Calculations on alpha-Sn (Fd-3m) with revPBE (remark: doubtful: it includes the strain energy of another functional's geometry) yield an energy relative to the β-tin structure of -64.40 meV/atom.